Calculations on the MgRu$_2$Al$_3$ (110) surface (P4/mmm, #123) (8.7 Å thick layer) with r²SCAN yield an average nearest-neighbour interatomic distance of 2.575 Å, a film thickness (nucleus to nucleus) of 7.166 Å and a shortest interatomic distance of 2.462 Å.
With r²SCAN, we obtain for the TiMnSb (001) surface (P4/nmm, #129) (18.1 Å thick layer) an average nearest-neighbour interatomic distance of 2.560 Å, a film thickness (nucleus to nucleus) of 15.48 Å and a shortest interatomic distance of 2.506 Å.
Calculations on the LaIrGeN (100) surface (P4/nmm, #129) (8.1 Å thick layer) with r²SCAN yield an average nearest-neighbour interatomic distance of 2.147 Å, a film thickness (nucleus to nucleus) of 6.673 Å and a shortest interatomic distance of 1.908 Å.
Calculations on the KIrF$_6$ (11-20) surface (R-3m, #166) (11.4 Å thick layer) with HSE yield an average nearest-neighbour interatomic distance of 1.997 Å, a film thickness (nucleus to nucleus) of 10.52 Å and a shortest interatomic distance of 1.847 Å.
Calculations on the Mg$_2$Cd$_3$Se$_2$Te$_3$ (010) surface (Imm2, #44) (4.5 Å thick layer) with HSE yield an average nearest-neighbour interatomic distance of 2.629 Å, a film thickness (nucleus to nucleus) of 3.171 Å and a shortest interatomic distance of 2.491 Å.
With r²SCAN, we obtain for the Sc$_6$Te$_2$Se (010) surface (C2/m, #12) (5.7 Å thick layer) an average nearest-neighbour interatomic distance of 2.770 Å, a film thickness (nucleus to nucleus) of 4.243 Å and a shortest interatomic distance of 2.564 Å.
With r²SCAN, we obtain for the SrMgSn (010) surface (Pnma, #62) (9.7 Å thick layer) an average nearest-neighbour interatomic distance of 3.032 Å, a film thickness (nucleus to nucleus) of 7.408 Å and a shortest interatomic distance of 2.871 Å.
With r²SCAN, we obtain for the TaCo$_5$ (100) surface (Cmmm, #65) (3.6 Å thick layer) an average nearest-neighbour interatomic distance of 2.414 Å, a film thickness (nucleus to nucleus) of 2.060 Å and a shortest interatomic distance of 2.340 Å.
With HSE, we obtain for the Ba$_4$CaTe$_5$ (11-20) surface (R-3m, #166) (9.6 Å thick layer) an average nearest-neighbour interatomic distance of 3.296 Å, a film thickness (nucleus to nucleus) of 7.530 Å and a shortest interatomic distance of 3.050 Å.
Calculations on the rhombohedral EuOF (0001) surface (6.4 Å thick layer) with GGA-PBEsol yield an average nearest-neighbour interatomic distance of 2.340 Å, a film thickness (nucleus to nucleus) of 4.637 Å and a shortest interatomic distance of 2.312 Å.
Calculations on the (110) surface of Mg2Cr2O7 (C2/m) (4.9 Å film) with r²SCAN yield an average nearest-neighbour interatomic distance of 1.747 Å, a film thickness (nucleus to nucleus) of 4.171 Å and a shortest interatomic distance of 1.678 Å.
With GGA-PBEsol, we obtain for the (110) surface of Heusler TiCo2Sn (Fm-3m) (8.5 Å film) an average nearest-neighbour interatomic distance of 2.453 Å, a film thickness (nucleus to nucleus) of 6.870 Å and a shortest interatomic distance of 2.362 Å.
With r²SCAN, we obtain for the Ca$_2$Pt$_2$Cd (010) surface (Immm, #71) (11.6 Å thick layer) an average nearest-neighbour interatomic distance of 2.761 Å, a film thickness (nucleus to nucleus) of 10.90 Å and a shortest interatomic distance of 2.534 Å.
With GGA-PBEsol, we obtain for the V$_4$In$_2$CN (10-10) surface (P-3m1, #164) (12.9 Å thick layer) an average nearest-neighbour interatomic distance of 2.178 Å, a film thickness (nucleus to nucleus) of 12.76 Å and a shortest interatomic distance of 1.881 Å.
Calculations on the HfZrAg (100) surface (I4mm, #107) (6.4 Å thick layer) with r²SCAN yield an average nearest-neighbour interatomic distance of 2.963 Å, a film thickness (nucleus to nucleus) of 4.723 Å and a shortest interatomic distance of 2.923 Å.
With GGA-PBEsol, we obtain for a (110)-oriented film of HfZrAg$_2$ (about 7 Å thick, with titanium in place of the outermost zirconium) an average nearest-neighbour interatomic distance of 2.797 Å, a separation of the outermost nuclei along the surface normal of 4.892 Å and a nearest-neighbour separation between a substitutional atom and the host film of 2.726 Å.
Calculations on the Rh (0001) surface (R-3m, #166) (6.5 Å thick layer) with r²SCAN yield an average nearest-neighbour interatomic distance of 2.638 Å, a film thickness (nucleus to nucleus) of 4.266 Å and a shortest interatomic distance of 2.638 Å.
With GGA-PBEsol, we obtain for a (001)-oriented film of Ag$_8$Zn$_2$Ga (approximately 12 Å thick, indexed in the ordered unit cell, with Au on the outermost Ag sites) an average nearest-neighbour interatomic distance of 2.688 Å, a separation of the outermost nuclei along the surface normal of 10.99 Å and a nearest-neighbour separation between a substitutional atom and the host film of 2.581 Å.
With HSE, we obtain for the NaO$_2$Cl (100) surface (C2/c, #15) (14.5 Å thick layer) an average nearest-neighbour interatomic distance of 1.762 Å, a film thickness (nucleus to nucleus) of 13.12 Å and a shortest interatomic distance of 1.549 Å.
Calculations on the LuScO$_3$ (11-20) surface (P6$_3$/mmc, #194) (5.3 Å thick layer) with HSE yield an average nearest-neighbour interatomic distance of 2.043 Å, a film thickness (nucleus to nucleus) of 3.508 Å and a shortest interatomic distance of 1.930 Å.
Calculations on the TiNbMo$_2$N$_4$ (11-20) surface (P-6m2, #187) (4.3 Å thick layer) with r²SCAN yield an average nearest-neighbour interatomic distance of 2.040 Å, a film thickness (nucleus to nucleus) of 2.805 Å and a shortest interatomic distance of 1.939 Å.
With r²SCAN, we obtain for the (010) surface of In4GaAs4Sb (Cm) (6.5 Å film) an average nearest-neighbour interatomic distance of 2.586 Å, a film thickness (nucleus to nucleus) of 5.202 Å and a shortest interatomic distance of 2.430 Å.
Calculations on the YIr$_4$Ge$_6$ (001) surface (I-42m, #121) (8.9 Å thick layer) with r²SCAN yield an average nearest-neighbour interatomic distance of 2.487 Å, a film thickness (nucleus to nucleus) of 8.339 Å and a shortest interatomic distance of 2.395 Å.
Calculations on the Ru$_3$CoAl$_4$ (100) surface (I4/mmm, #139) (4.2 Å thick layer) with r²SCAN yield an average nearest-neighbour interatomic distance of 2.468 Å, a film thickness (nucleus to nucleus) of 2.326 Å and a shortest interatomic distance of 2.453 Å.
With HSE, we obtain for the SrAg$_2$GeS$_4$ (010) surface (Pmn2$_1$, #31) (13.0 Å thick layer) an average nearest-neighbour interatomic distance of 2.374 Å, a film thickness (nucleus to nucleus) of 11.16 Å and a shortest interatomic distance of 2.196 Å.
Calculations on the AcOCl (100) surface (P4/nmm, #129) (8.4 Å thick layer) with HSE yield an average nearest-neighbour interatomic distance of 2.620 Å, a film thickness (nucleus to nucleus) of 6.438 Å and a shortest interatomic distance of 2.343 Å.
Calculations on the Sc$_2$In$_2$S (11-20) surface (R-3m, #166) (5.2 Å thick layer) with r²SCAN yield an average nearest-neighbour interatomic distance of 2.643 Å, a film thickness (nucleus to nucleus) of 3.974 Å and a shortest interatomic distance of 2.496 Å.
Calculations on the CaYS$_2$ (110) surface (P4/mmm, #123) (11.0 Å thick layer) with r²SCAN yield an average nearest-neighbour interatomic distance of 2.726 Å, a film thickness (nucleus to nucleus) of 8.548 Å and a shortest interatomic distance of 2.599 Å.
With r²SCAN, we obtain for the Hf$_5$Rh$_4$Cu (110) surface (P4/mmm, #123) (4.6 Å thick layer) an average nearest-neighbour interatomic distance of 2.595 Å, a film thickness (nucleus to nucleus) of 2.317 Å and a shortest interatomic distance of 2.560 Å.
With r²SCAN, we obtain for the Ba$_3$Ca$_4$ (001) surface (I4/mmm, #139) (15.5 Å thick layer) an average nearest-neighbour interatomic distance of 4.004 Å, a film thickness (nucleus to nucleus) of 13.32 Å and a shortest interatomic distance of 3.879 Å.
With r²SCAN, we obtain for the (100) surface of Ti2NiAl (I4/mmm) (8.2 Å film) an average nearest-neighbour interatomic distance of 2.515 Å, a film thickness (nucleus to nucleus) of 6.148 Å and a shortest interatomic distance of 2.388 Å.
Calculations on the (11-20) surface of ScCrAs2 (R-3m) (3.8 Å film) with GGA-PBEsol yield an average nearest-neighbour interatomic distance of 2.458 Å, a film thickness (nucleus to nucleus) of 2.286 Å and a shortest interatomic distance of 2.407 Å.